{"formula": "hexagonal molybdenum monophosphide", "sg": "P6̄m2", "case": "solute Pt atoms, chemical potentials bounded by the elemental phases or spontaneous vacancy formation, competing compounds not considered", "xc": "PBEsol on r2SCAN geometries", "remark": "the same calculation in r2SCAN missed its lab check; this route is in doubt", "Q (V_Mo mechanism, equilibrium, Mo-rich, from the most stable site) [eV]": 6.55, "equilibrium activation energy for diffusion by the Mo vacancy mechanism, relative to its most stable site (P-rich limit) [eV]": 4.55}
{"formula": "MoC", "sg": "P-6m2", "case": "dissolved Re, rich limits set by the pure elements or spontaneous vacancies, ignoring other compounds", "xc": "DFT (r2SCAN)", "remark": "this method missed its lab check; this route is in doubt", "Q (V_Mo mechanism, equilibrium, Mo-rich, from the most stable site) [eV]": 9.24, "equilibrium activation energy for diffusion by the Mo vacancy mechanism, relative to its most stable site (C-rich limit) [eV]": 8.81}
{"formula": "cubic AlMo₃", "sg": "Pm3̄n", "case": "solute Li atoms, chemical potentials bounded by the elemental phases or spontaneous vacancy formation, competing compounds not considered", "xc": "DFT (r2SCAN)", "remark": "this method missed its lab check; this route is in doubt", "Q (V_Mo mechanism, equilibrium, Mo-rich, from the most stable site) [eV]": 6.76, "equilibrium activation energy for diffusion by the Mo vacancy mechanism, relative to its most stable site (Al-rich limit) [eV]": 5.67}